uncovered Ru(0001) compared with a SiOCH surrogate, methylated amorphous SiO2 carrying 2.8 Si-bound CH3 and 1.4 OH per nm², initial uptake of bis(acetylacetonato)dicarbonylruthenium after the inhibitor (dimethylamino)trimethylsilane (100 Pa; a layer with a one-molecule gap in each cell wherever it stays, which leaves SiOCH with none), P_prec = 10 Pa; transition-state theory on optB88-vdW//r2SCAN+rVV10 (no better than guessing on published processes) (remark: r2SCAN+rVV10 missed its lab check on sticking probabilities; first steps on ideal surfaces, not a film's selectivity; one patch of a glass that a learned potential made; the slab may have a lower form; this approach missed its lab check on selectivity; uptake on Ru(0001) may be too high); log10 of the ratio of the uptake rate on Ru(0001) to that on SiOCH at 250 °C 7.9; log10 of the ratio of the uptake rate on Ru(0001) to that on SiOCH at 350 °C 7.4